MnCo<sub>2</sub> (space group P-3m1) | PET-OMat-S (machine-learned potential) | cell volume per atom 10.2 Å³ per atom
KLaZr<sub>2</sub>O<sub>6</sub> (space group P4/mmm) | DFT (PBEsol) | cell volume per atom 13.9 Å³ per atom